## graphite (C) (P63/mmc), Li substituting for C (site 1 of 2), 3.57% Li
rev-vdW-DF2 results
remark: doubtful: the cell's symmetry or starting geometry may have kept it from a lower structure
total spin moment per cell: 3 μ_B
largest atomic spin magnetic moment: 0.417 μ_B

## trigonal Mo₃WS₆Se₂ (P3m1), neutral Mo vacancy (V(Mo)) (site 2 of 3), simulation box of 36 atoms
PBE+D3(BJ) results
remark: doubtful
total spin moment per cell: 0.233 μ_B
largest atomic spin magnetic moment: 0.078 μ_B

## rhombohedral WTiLi₂O₆ (R3), neutral Li-on-Ti antisite defect (Li(Ti)), simulation box of 40 atoms
PBE results
total spin moment per cell: 3 μ_B
largest atomic spin magnetic moment: 0.609 μ_B

## monoclinic SnZnSi₂O₇ (C2), substitutional Sb impurity at the Si site (Sb(Si)), substitution level 1/6
r²SCAN+rVV10 results
remark: doubtful
total spin moment per cell: 0.988 μ_B

## InGa3Te2Se2 (P3m1), neutral Ga-on-Se antisite (site 2 of 2), 32-atom cell
PBE+D3(BJ) results
remark: doubtful: the moment doesn't fit the electron count, so bands are partly filled on this k-mesh
total spin moment per cell: 0.556 μ_B
largest atomic spin magnetic moment: 0.071 μ_B

## InGaSe2 (P-3m1), Pb substituting for In, under -1.2% of biaxial strain in the (0001) plane, 12.5% Pb
PBE+D3(BJ) results
remark: doubtful: the moment doesn't fit the electron count, so bands are partly filled on this k-mesh
total spin moment per cell: 0.707 μ_B
largest atomic spin magnetic moment: 0.105 μ_B

## trigonal Ga₃InS₄ (P3m1), neutral Ga vacancy (V(Ga)) (site 2 of 3), simulation box of 32 atoms
rev-vdW-DF2 results
remark: doubtful: the moment doesn't fit the electron count, so bands are partly filled on this k-mesh
total spin moment per cell: 0.781 μ_B
largest atomic spin magnetic moment: 0.068 μ_B

## cubic InAl₃P₄ (P4̄3m), neutral P self-interstitial (Pᵢ), simulation box of 32 atoms
PBEsol results
remark: doubtful
total spin moment per cell: 0.015 μ_B
largest atomic spin magnetic moment: 0.001 μ_B

## hcp cobalt (P6₃/mmc), substitutional Mn (Mn(Co)), substitution level 1/36
r2SCAN results
remark: doubtful
total spin moment per cell: 62.39 μ_B

## rhombohedral PbF₂ (lead(II) fluoride) (R3̄m), substitutional O impurity at the F site (O(F)), doped at 1 in 16, biaxially strained by -3% in the (111) plane
PBEsol results
total spin moment per cell: 1 μ_B
largest atomic spin magnetic moment: 0.382 μ_B

## monoclinic Ga₇PAs₄Sb₂ (Cm), neutral As-on-Ga antisite defect (As(Ga)) (site 5 of 7), simulation box of 42 atoms
LDA results
remark: doubtful
total spin moment per cell: 0.291 μ_B
largest atomic spin magnetic moment: 0.059 μ_B

## cubic Ba₂AlTaO₆ (barium aluminum tantalate) (Fm3̄m), neutral Ba vacancy (V(Ba)), simulation box of 40 atoms
PBE results
remark: doubtful: the moment doesn't fit the electron count, so bands are partly filled on this k-mesh
total spin moment per cell: 0.657 μ_B
largest atomic spin magnetic moment: 0.027 μ_B

## cubic manganese hexafluorozirconate (Fm3̄m), substitutional Nb impurity at the Zr site (Nb(Zr)), substitution level 1/4
PBEsol results
total spin moment per cell: 21 μ_B
largest atomic spin magnetic moment: 4.568 μ_B

## trigonal SiC (silicon carbide) (P3m1), substitutional P impurity at the C site (P(C)) (site 5 of 5), substitution level 1/20
revPBE+D3 results
remark: doubtful
total spin moment per cell: 0.214 μ_B
largest atomic spin magnetic moment: 0.013 μ_B

## orthorhombic NbTaO₅ (Pmc2₁), substitutional Hf impurity at the Ta site (Hf(Ta)), substitution level 1/4
BLYP results
total spin moment per cell: 1 μ_B
largest atomic spin magnetic moment: 0.153 μ_B

## chalcopyrite zinc germanium phosphide (I4̄2d), neutral Zn vacancy (V(Zn)), simulation box of 40 atoms
r²SCAN+D3(BJ)-ATM results
remark: doubtful: the moment doesn't fit the electron count, so bands are partly filled on this k-mesh
total spin moment per cell: 1.184 μ_B
largest atomic spin magnetic moment: 0.098 μ_B